formula; symmetry; case; theory; remark; work function [eV]
CoPt intermetallic; I41/amd, no. 141; (101)-oriented surface, slab thickness = 10.0 Å; DFT-r2SCAN; -; 4.82
Au5Ag4Zn4 intermetallic; I4/m, no. 87; (110)-oriented surface, slab thickness = 14.2 Å; DFT-r2SCAN; -; 4.01
MgScZr intermetallic; -; film with its surfaces parallel to the (100) planes, ca. 8 Å thick; DFT-PBEsol; -; 3.22
YZr2N3; I4/mmm; (001) surface, 20.9 Å film; DFT (LDA); -; 2.77
PdS; P42/mmc; (101) surface, 15.1 Å film; DFT-PBEsol; -; 5.51
MgZr3Pt2PdAl2; Amm2, no. 38; (110)-oriented surface, slab thickness = 6.9 Å; r²SCAN+SOC; -; 3.62
TaCrAlC; P-6m2; (11-20) surface, 6.0 Å film; HSE12s; -; 3.78
CoZnSn intermetallic; Ama2, no. 40; (010)-oriented surface, slab thickness = 8.1 Å; r²SCAN+rVV10; -; 4.47
GeP; -; neutral Ge antisite on the P site (Ge_P) in a sheet, periodic cell with 48 atoms; DFT-HSE06; doubtful: a missing or small moment may come from starting with too little spin, or none; 5.79
LaRh2CoGa4 intermetallic; R-3m, no. 166; (11-20)-oriented surface, slab thickness = 10.4 Å; DFT-PBEsol; -; 4.15
Sc2PTe2; -; Cl substituting for Te (Cl_Te) in a sheet, with 12.5% chlorine; r²SCAN+SOC; -; 5.67
IrPd2Zn5 intermetallic; I4/mmm, no. 139; (100)-oriented surface, slab thickness = 3.9 Å; DFT-r2SCAN; -; 4.27